Calculated properties

At the optB88-vdW level, tetragonal VCo6Ge (P4/mmm, tetragonal) (-1.5% (001) biaxial strain) shows an electronic DOS in a window of about ±0.2 eV centered on the Fermi energy of 1.275 states/eV per atom, a DOS spin polarization near E_F of -35.18 % and a largest atomic spin magnetic moment of 1.282 Bohr magnetons. At the r2SCAN-L level, tetragonal TiRhAgAl (I-4m2, tetragonal) (at the lattice parameters of TiCoAgAl) shows an electronic DOS in a window of about ±0.2 eV centered on the Fermi energy of 0.827 states/eV per atom and a mean carrier speed at the Fermi energy of 2.607 10⁵ m/s. At the DFT-PBEsol level, hexagonal iridium monosilicide (P63/mmc, hexagonal) shows an electronic DOS in a window of about ±0.2 eV centered on the Fermi energy of 0.343 states/eV per atom, a mean carrier speed at the Fermi energy of 8.490 10⁵ m/s, a modulus of rigidity (Hill average) of 79.60 GPa, a modulus of elasticity (Hill average) of 214.5 GPa, a stiffness matrix element C11 of 280.7 GPa and a stiffness matrix element C12 of 215.0 GPa. At the DFT-HSE06 level, Ag3Cu5 (P2/m) (+3% biaxial strain in the (001) plane) (remark: doubtful: the k-mesh, or the interpolation on it, may be too coarse) shows an electronic DOS in a window of about ±0.2 eV centered on the Fermi energy of 0.222 states/eV per atom. According to BEEF-vdW, Sc4PSe3 (I4/mmm) has an electronic DOS in a window of about ±0.2 eV centered on the Fermi energy of 0.458 states/eV per atom. At the DFT-HSE06 level, tetragonal IrPtCu3Al5 (P4mm, tetragonal) shows an electronic DOS in a window of about ±0.2 eV centered on the Fermi energy of 0.232 states/eV per atom. At the SOGGA11 level, orthorhombic BaAu2AlGa (Pmm2, orthorhombic) shows an electronic DOS in a window of about ±0.2 eV centered on the Fermi energy of 0.586 states/eV per atom. According to TASK, hexagonal V2GaC (P63/mmc, hexagonal) (+2% (0001) biaxial strain) has an electronic DOS in a window of about ±0.2 eV centered on the Fermi energy of 0.560 states/eV per atom. According to AM05, hexagonal tantalum monoarsenide (P-62m, hexagonal) has an electronic DOS in a window of about ±0.2 eV centered on the Fermi energy of 0.439 states/eV per atom. At the vdW-DF2 level, tetragonal TaCo4Al5 (P4/mmm, tetragonal) (+1% (001) biaxial strain) shows an electronic DOS in a window of about ±0.2 eV centered on the Fermi energy of 0.591 states/eV per atom, an energy relative to the unstrained structure of 2.297 meV/atom and a half-trace of the in-plane stress tensor (compression negative) of 2.489 GPa. At the DFT (LDA) level, tetragonal TiW2Mn (P4/nmm, tetragonal) shows an electronic DOS in a window of about ±0.2 eV centered on the Fermi energy of 0.597 states/eV per atom. According to DFT-r2SCAN, tetragonal HfCuSi2 (P4/nmm, tetragonal) has an electronic DOS in a window of about ±0.2 eV centered on the Fermi energy of 0.363 states/eV per atom, a modulus of rigidity (Hill average) of 96.88 GPa, a modulus of elasticity (Hill average) of 237.0 GPa, a stiffness matrix element C11 of 254.9 GPa, a stiffness matrix element C12 of 98.52 GPa and a stiffness matrix element C13 of 95.85 GPa. According to DFT-PBEsol, Cr3Si-type V3Pt (-2% (001) biaxial strain) has an electronic DOS in a window of about ±0.2 eV centered on the Fermi energy of 1.344 states/eV per atom, an energy relative to the unstrained structure of 17.05 meV/atom and a half-trace of the in-plane stress tensor (compression negative) of -10.47 GPa. According to DFT (LDA), Mg2PtSn (Cmc21) has an electronic DOS in a window of about ±0.2 eV centered on the Fermi energy of 0.339 states/eV per atom. According to OFR2, tetragonal LaRhPdSbAs (P4/nmm, tetragonal) (-3% (001) biaxial strain) (remark: doubtful) has an electronic DOS in a window of about ±0.2 eV centered on the Fermi energy of 0.427 states/eV per atom. At the DFT-r2SCAN level, hexagonal RhCo7 (P-6m2, hexagonal) (+1.2% (11-20) biaxial strain) shows an electronic DOS in a window of about ±0.2 eV centered on the Fermi energy of 0.792 states/eV per atom, a DOS spin polarization near E_F of -64.65 %, a largest atomic spin magnetic moment of 1.949 Bohr magnetons, an energy relative to the unstrained structure of 3.193 meV/atom and a half-trace of the in-plane stress tensor (compression negative) of 3.813 GPa. According to DFT-HSE06, orthorhombic B4PNSb2 (Pmm2, orthorhombic) has an electronic DOS in a window of about ±0.2 eV centered on the Fermi energy of 0.023 states/eV per atom. At the r2SCAN+D3(BJ) level, orthorhombic Ta5Bi (Cmmm, orthorhombic) shows an electronic DOS in a window of about ±0.2 eV centered on the Fermi energy of 0.649 states/eV per atom. According to DFT-r2SCAN, hexagonal LaGa2 (P6/mmm, hexagonal) (uniaxially strained by +1% along [1-100]) has an electronic DOS in a window of about ±0.2 eV centered on the Fermi energy of 0.459 states/eV per atom, a mean carrier speed at the Fermi energy of 5.156 10⁵ m/s, an energy relative to the unstrained structure of 1.108 meV/atom and a σ_uniaxial (tensile > 0) of 1.502 GPa. According to DFT-r2SCAN, hexagonal Zr4HfSiN2 (P-6m2, hexagonal) ((0001) in-plane biaxial strain of +2.4%, no out-of-plane cell relaxation) has an electronic DOS in a window of about ±0.2 eV centered on the Fermi energy of 0.636 states/eV per atom, an energy relative to the unstrained structure of 20.36 meV/atom and a half-trace of the in-plane stress tensor (compression negative) of 7.688 GPa. According to WC, orthorhombic CoIrNiAl (Pmmm, orthorhombic) has an electronic DOS in a window of about ±0.2 eV centered on the Fermi energy of 1.239 states/eV per atom, a mean carrier speed at the Fermi energy of 2.511 10⁵ m/s, a DOS spin polarization near E_F of -24.05 % and a largest atomic spin magnetic moment of 0.998 Bohr magnetons. At the v2-sregTM level, monoclinic Sr2MgNbO6 (C2/m, monoclinic) (+3% (001) biaxial strain) shows an electronic DOS in a window of about ±0.2 eV centered on the Fermi energy of 0.650 states/eV per atom. At the DFT-r2SCAN level, cubic HfNi4Hg (F-43m, cubic) shows an electronic DOS in a window of about ±0.2 eV centered on the Fermi energy of 0.669 states/eV per atom, a modulus of rigidity (Hill average) of 82.90 GPa, a modulus of elasticity (Hill average) of 217.6 GPa, a stiffness matrix element C11 of 284.4 GPa, a stiffness matrix element C12 of 147.6 GPa and a stiffness matrix element C44 of 94.25 GPa. At the DFT-r2SCAN level, orthorhombic AuGe4 (Ccce, orthorhombic) ((010) in-plane biaxial strain of +2.4%, no out-of-plane cell relaxation) shows an electronic DOS in a window of about ±0.2 eV centered on the Fermi energy of 0.398 states/eV per atom.